SiGe3 (space group P-6m2)
functional: HSE06
theoretical energy band gap: 0.77 eV

B3PAs2 (space group Imm2, #44), +2.4% biaxial strain in the (100) plane
functional: GFN1-xTB (tight binding)
lowest ω_opt(Γ) (< 0 if imaginary): 171.7 cm-1

LaYCo4Au4As4 (space group Pm, #6)
functional: PBEsol
net magnetization: 0.08 μB per atom

novgorodovaite (CaCH2O3Cl), -1% biaxial strain in the (001) plane
functional: r²SCAN
ΔE vs. the undeformed cell: 1.428 meV/atom
average in-plane stress (σ_xx + σ_yy)/2 (tensile > 0): -1.602 GPa

W2Mo2Se7Te (space group Pm)
functional: LDA
direction-averaged hole mass m_h (harmonic mean): 1.018 m_e

ordered WZr0.5Ti0.5N2 (space group Pmm2, #25)
functional: r²SCAN
average DOS within approximately ±0.2 eV of the Fermi level: 0.456 states/eV per atom

InAlSb2 (space group Cm), -0.75% biaxial strain in the (010) plane
functional: optB88-vdW
electron band mass: 0.05 m_e

Ti5Co11 (space group P4mm)
functional: MACE-MPA-0 (machine-learned potential)
atomic volume: 12.1 Å3/atom

MoIrSiGe (space group Pmm2, #25), at 6 GPa
functional: PET-OMAD-S (machine-learned potential)
atomic volume: 13.5 Å3/atom

LiTl3Ga3Bi (space group P4mm, #99), +1.2% shear strain between [110] and [001]
functional: PBEsol
mean nearest-neighbour (NN) spacing: 2.938 Å
minimum first-shell distance around Bi: 3.016 Å
largest Bi–ligand distance in the first coordination shell: 3.697 Å

MgO (magnesia), +1.5% biaxial strain in the (111) plane
functional: PBE
theoretical energy band gap: 4.14 eV
measured: unstrained MgO (magnesia, Fm-3m): band gap = 7.8 eV

Li3Ag3Sn2 (space group Pmm2, #25), -1.5% biaxial strain in the (001) plane
functional: SevenNet-0 (machine-learned potential)
ΔE vs. the undeformed cell: 1.467 meV/atom
average in-plane stress (σ_xx + σ_yy)/2 (tensile > 0): -0.862 GPa

ordered Sn0.25Si0.625Ge0.125 (space group P3m1, #156), +0.5% uniaxial strain along [11-20]
functional: r²SCAN
a: 4.058 Å
lattice constant c: 13.37 Å
density ρ: 3.910 g cm⁻³
mean nearest-neighbour (NN) spacing: 2.450 Å
minimum first-shell distance around Si: 2.383 Å
largest Si–ligand distance in the first coordination shell: 2.600 Å

NiAgSe2S2 (space group P2/m, #10)
functional: PET-OMat-S (machine-learned potential)
B_0: 72 GPa

Li2BiNbO6 (space group Amm2, #38), -1.5% uniaxial strain along [010]
functional: PBE
largest Nb–ligand distance in the first coordination shell: 2.004 Å
mean ε_trans: 0.466 %

YScInN3 (space group I4mm, #107), +1% biaxial strain in the (100) plane
functional: PET-OMAD-S (machine-learned potential)
ΔE vs. the undeformed cell: 2.605 meV/atom
average in-plane stress (σ_xx + σ_yy)/2 (tensile > 0): 3.351 GPa

SnBi4Te7 (space group P-3m1, #164), +1.5% biaxial strain in the (0001) plane
functional: rev-vdW-DF2
atomic volume: 34.7 Å3/atom

CrBr2 (space group P-1), +0.5% biaxial strain in the (001) plane
functional: PBE+D3(BJ)
a: 3.586 Å
unit-cell parameter b: 3.908 Å
lattice constant c: 6.172 Å
density ρ: 4.544 g cm⁻³
mean nearest-neighbour (NN) spacing: 2.519 Å
minimum first-shell distance around Cr: 2.519 Å
measured: unstrained CrBr2 (monoclinic, C2/m): density = 4.36 g/cm³

ordered W0.5Mo0.5SSe (space group P-6m2, #187)
functional: PET-OMAD-S+D3(BJ) (machine-learned potential)
atomic volume: 17.5 Å3/atom

CsCl-type ruthenium monoaluminide
functional: r²SCAN
remark: without LO-TO splitting
top zone-centre optical mode: 325 cm-1

Mg5ZnS5Se (space group P2, #3)
functional: PET-OMAD-S (machine-learned potential)
B_0: 56 GPa

ordered Hf0.6Zr0.4S2, ultrathin sheet, +1.5% uniaxial strain along a shortest lattice vector, other dimensions held
functional: PBEsol
E_vac − E_VBM: 6.34 eV

Bi3SbSe6 (space group R3m, #160)
functional: PET-MAD-S 1.6+D3(BJ) (machine-learned potential)
atomic volume: 28.3 Å3/atom

ordered Li2Zr0.5Ti0.5SiO5 (space group P4mm, #99)
functional: PBEsol
a: 6.590 Å
lattice constant c: 4.352 Å
density ρ: 3.365 g cm⁻³
mean nearest-neighbour (NN) spacing: 1.770 Å
minimum first-shell distance around Ti: 1.704 Å
largest Ti–ligand distance in the first coordination shell: 1.704 Å